When SrMoF6 (space group P-1) is calculated with HSE06, the sizes of the largest moments within atomic spheres (Mo) is 1.09 μB.